First-principles data

PBE predicts that the RuMo (112̄0) surface (No. 187) (d_slab = 5.5 Å) has an average DOS within approximately ±0.2 eV of the Fermi level of 1.161 states/eV per atom.
r²SCAN gives gold at the cobalt position in Co₄MoTa (No. 216) (1 out of 16) an average DOS within approximately ±0.4 eV of the Fermi level of 1.424 states/eV per atom.